DFT results

clean m-ZrO2 (001) surface, etch step *ZrCl2 + HCl(g) → *ZrCl2-Cl + H (on 1 O), where Cl is shared with Zr (HCl splitting its H-Cl bond; once the site has reacted with 2 HCl), simulation cell of 1.07 nm²
functional: r2SCAN+rVV10
remark: the surface is metastable, as it has a lower form; charges from the smooth valence density
total Bader charge of the atoms that came from the gas (with the products adsorbed): -0.02 e